We ran HSE06 on In substituting for C (InC) in 4H-carborundum (P6_3mc) (4H structure, defect on C_h with net charge +2 and 3 unpaired electrons) (remark: its small supercell probably lowers the symmetry; from a small supercell, whose images affect the defect strongly) and found that its distance from In to Si (the 3 nearest Si) is 2.34 Å, its stretching force constant between In and Si (the 3 nearest Si) is 13.3 eV/Å², its distance from In to Si (the 4th nearest Si) is 2.34 Å and its stretching force constant between In and Si (the 4th nearest Si) is 12.8 eV/Å².